Simulation summary

| compound | case | theory | work function φ [eV] |
|---|---|---|---|
| (10$\bar{1}$0) hexagonal zirconium monoxide surface | 7.6 Å slab | v2-sregTM | 3.59 |